orthorhombic Pb5Ge2Si5 (Pmm2) was studied in PBEsol, where its N(E) within ~0.4 eV of EF equals 0.189 states/eV per atom.

hexagonal Co2Rh (P-6m2) (-2% uniaxial deformation along [0001]) was studied in PBE, where its N(E) within ~0.4 eV of EF equals 1.145 states/eV per atom, its spin polarization around the Fermi energy equals -26.52 %, its largest single-site spin moment (m_max) equals 1.913 μ_B and its tension-positive uniaxial stress equals -7.023 GPa.

Within SCAN, monoclinic MoTiTe4 (P21/m) (under biaxial strain of -1.5% in the (001) plane) is found to have a N(E) within ~0.4 eV of EF of 0.391 states/eV per atom.

Within LDA, simple cubic Sn is found to have a N(E) within ~0.4 eV of EF of 0.526 states/eV per atom and a maximum zone-centre phonon frequency ω_max of the modelled cell of 111.7 cm-1.

Within r2SCAN, IrPtNi6Si8 (Pm) (+2.4% biaxial strain in the (001) plane) is found to have a N(E) within ~0.4 eV of EF of 0.262 states/eV per atom.

Within PBEsol, monoclinic Ag7InO4 (C2/m) is found to have a N(E) within ~0.4 eV of EF of 0.094 states/eV per atom.

trigonal NbTiHfN3 (P-3m1) (P-3m1 ordered phase, 33% dissimilar pairs) was studied in PBEsol, where its N(E) within ~0.4 eV of EF equals 0.397 states/eV per atom and its relative energy vs. P3m1 ordering equals 0.602 meV per atom.

orthorhombic Co3VSi8 (Cmmm) was studied in PBEsol, where its N(E) within ~0.4 eV of EF equals 0.498 states/eV per atom.

hexagonal Co6ZrGe6 (P6/mmm) ((0001) biaxial strain, ε∥ = +3%, ε⊥ = 0) was studied in r2SCAN, where its N(E) within ~0.4 eV of EF equals 0.671 states/eV per atom.

Within PBEsol, orthorhombic GeFeH2 (Cmmm) is found to have a N(E) within ~0.4 eV of EF of 0.546 states/eV per atom and a largest single-site spin moment (m_max) of 1.853 μ_B.

trigonal Si6C5Ge (P3m1) was studied in r²SCAN+rVV10 (remark: doubtful), where its N(E) within ~0.4 eV of EF equals 0.136 states/eV per atom.

Within r2SCAN, rhombohedral Zr3Hf4N7 (R-3m) (applied [0001]–[1-100] shear of +3%) is found to have a N(E) within ~0.4 eV of EF of 0.299 states/eV per atom, a strain energy Es of 6.547 meV per atom and a σ_shear of 5.914 GPa.

Within PBE, Nb7Co6 (R-3m) (+1.5% biaxial strain in the (0001) plane) is found to have a N(E) within ~0.4 eV of EF of 1.123 states/eV per atom, a strain energy Es of 6.429 meV per atom and an average in-plane stress (tensile positive) of 5.215 GPa.

tetragonal Pd5PtFe6 (P4/mmm) (-2.4% uniaxial deformation along [100]) was studied in LDA, where its N(E) within ~0.4 eV of EF equals 0.838 states/eV per atom, its spin polarization around the Fermi energy equals -49.30 % and its largest single-site spin moment (m_max) equals 2.867 μ_B.

Within rSCAN, rhombohedral Fe4HgCaO8 (R3m) is found to have a N(E) within ~0.4 eV of EF of 0.143 states/eV per atom, a spin polarization around the Fermi energy of -4.62 % and a largest single-site spin moment (m_max) of 4.010 μ_B.

rhombohedral Nb5ZrC6 (R32) (under 3 GPa) was studied in PBE (remark: doubtful: the average over energy may be far from the value at the Fermi level itself, and can even change the other way), where its N(E) within ~0.4 eV of EF equals 0.736 states/eV per atom.